Simulation summary

Calculations on the (B(Si)–Fe(i)) defect complex in Si (silicon) (charge 0, spin 3/2, about C3v symmetry, nucleus: Si with 4 Si at 2.36 to 2.39 Å and 1 Fe at 2.81 Å, 2.81 Å from the atom with the most spin, mean of 3 alike) with PBEsol on HSE06 geometries (remark: the isotropic part lacks core polarization) yield a ²⁹Si isotropic hyperfine coupling constant of -7.42 MHz and a ²⁹Si anisotropic HFCC A_aniso (A∥ = A_iso + 2A_aniso) of 0.85 MHz. Calculations on a vacancy of Si next to interstitial H in 4H-SiC (space group P63mc) (4H polytype, charge -1, spin 1, on the hexagonal site of Si, about C3v symmetry, nucleus: Si with 4 C at 1.83 to 1.91 Å, 1.83 Å from the atom with the most spin, mean of 6 alike) with DD-PBE0 on HSE06 geometries (remark: the isotropic part lacks core polarization) yield a ²⁹Si isotropic hyperfine coupling constant of 10.4 MHz and a ²⁹Si anisotropic HFCC A_aniso (A∥ = A_iso + 2A_aniso) of -0.47 MHz.